DFT results

| Formula | Space group | Method | Result |
|---|---|---|---|
| ScMg<sub>3</sub>Pt<sub>4</sub> | Pmma | r2SCAN | average net Bader charge per Sc atom 1.68 e; average net Bader charge per Mg atom 1.62 e; average net Bader charge per Pt atom -1.64 e |
| MgMn<sub>3</sub>TiO<sub>8</sub> | C2/m | r²SCAN+U | average net Bader charge per Mg atom 1.76 e; average net Bader charge per Mn atom 1.84 e; average net Bader charge per Ti atom 2.36 e; average net Bader charge per O atom -1.20 e |
| ScNi5Al4 | P4/mmm | r2SCAN | average net Bader charge per Sc atom 1.44 e; average net Bader charge per Ni atom -1.77 e; average net Bader charge per Al atom 1.85 e |
| CeNBr | P4/nmm | r²SCAN+rVV10 | average net Bader charge per Ce atom 2.07 e; average net Bader charge per N atom -1.39 e; average net Bader charge per Br atom -0.68 e |
| V<sub>4</sub>CrSi<sub>3</sub> | I4/mcm | r2SCAN | average net Bader charge per V atom 0.81 e; average net Bader charge per Cr atom 0.33 e; average net Bader charge per Si atom -1.19 e |
| Ag<sub>2</sub>Au<sub>3</sub>Ge | P2<sub>1</sub>/m | r2SCAN | average net Bader charge per Ag atom 0.23 e; average net Bader charge per Au atom -0.31 e; average net Bader charge per Ge atom 0.47 e |
| Ca<sub>6</sub>Zn<sub>2</sub>N | Fm-3m | r2SCAN | average net Bader charge per Ca atom 1.21 e; average net Bader charge per Zn atom -2.32 e; average net Bader charge per N atom -2.07 e |
| C13H11AgClN3 | P-1 | r²SCAN+rVV10 | average net Bader charge per Ag atom 0.46 e; average net Bader charge per C atom 0.26 e; average net Bader charge per N atom -1.33 e; average net Bader charge per H atom 0.08 e; average net Bader charge per Cl atom -0.67 e |
| SrGe<sub>5</sub> | Imma | r2SCAN | average net Bader charge per Sr atom 1.42 e; average net Bader charge per Ge atom -0.28 e |
| NaNi<sub>4</sub>P<sub>3</sub> | P4/mmm | r2SCAN | average net Bader charge per Na atom 0.82 e; average net Bader charge per Ni atom 0.15 e; average net Bader charge per P atom -0.48 e |
| Rb6O(AsO4)Cl | F-43m | r²SCAN+rVV10 | average net Bader charge per Rb atom 0.82 e; average net Bader charge per As atom 2.76 e; average net Bader charge per O atom -1.36 e; average net Bader charge per Cl atom -0.88 e |
| Mg<sub>3</sub>RhPd | Cmcm | r2SCAN | average net Bader charge per Mg atom 1.50 e; average net Bader charge per Rh atom -2.42 e; average net Bader charge per Pd atom -2.07 e |
| Ra<sub>4</sub>PoI<sub>5</sub> | Immm | r²SCAN+rVV10 | average net Bader charge per Ra atom 1.42 e; average net Bader charge per Po atom -1.52 e; average net Bader charge per I atom -0.83 e |
| Tl3CaMn2Cl9 | P-3m1 | r²SCAN+U+rVV10 | average net Bader charge per Tl atom 0.81 e; average net Bader charge per Ca atom 1.57 e; average net Bader charge per Mn atom 1.47 e; average net Bader charge per Cl atom -0.77 e |
| Na4ScSbO6 | C2 | r2SCAN | average net Bader charge per Na atom 0.86 e; average net Bader charge per Sc atom 2.08 e; average net Bader charge per Sb atom 2.95 e; average net Bader charge per O atom -1.41 e |
| Au<sub>8</sub>InSb<sub>2</sub> | P-1 | r2SCAN | average net Bader charge per Au atom -0.26 e; average net Bader charge per In atom 0.74 e; average net Bader charge per Sb atom 0.65 e |
| Cs<sub>2</sub>Pa<sub>3</sub>UO<sub>12</sub> | R-3m | r2SCAN | average net Bader charge per Cs atom 0.93 e; average net Bader charge per Pa atom 3.00 e; average net Bader charge per U atom 3.03 e; average net Bader charge per O atom -1.16 e |
| ordered Hf<sub>1.5</sub>Zr<sub>0.5</sub>Ag | P4mm | r2SCAN | average net Bader charge per Ag atom -1.19 e |
| K<sub>3</sub>NaP<sub>2</sub>O<sub>6</sub>F<sub>2</sub> | P-3m1 | r2SCAN | average net Bader charge per K atom 0.88 e; average net Bader charge per Na atom 0.90 e; average net Bader charge per P atom 3.85 e; average net Bader charge per O atom -1.58 e; average net Bader charge per F atom -0.86 e |
| MgAu<sub>5</sub>Zn | P4/mmm | r2SCAN | average net Bader charge per Mg atom 1.65 e; average net Bader charge per Au atom -0.45 e; average net Bader charge per Zn atom 0.61 e |
| Cs3RbH4 | I4/mmm | r²SCAN+rVV10 | average net Bader charge per Cs atom 0.76 e; average net Bader charge per Rb atom 0.79 e; average net Bader charge per H atom -0.76 e |
| Sr<sub>2</sub>CaInN | P4/mmm | r²SCAN+rVV10 | average net Bader charge per Sr atom 1.31 e; average net Bader charge per Ca atom 1.34 e; average net Bader charge per In atom -1.92 e; average net Bader charge per N atom -2.03 e |
| PbMnPuO<sub>5</sub> | P-1 | r²SCAN+U | average net Bader charge per Pb atom 1.42 e; average net Bader charge per Mn atom 1.59 e; average net Bader charge per Pu atom 2.66 e; average net Bader charge per O atom -1.14 e |
| Ca<sub>2</sub>RuN<sub>3</sub> | Cmce | r2SCAN | average net Bader charge per Ca atom 1.48 e; average net Bader charge per Ru atom 1.25 e; average net Bader charge per N atom -1.41 e |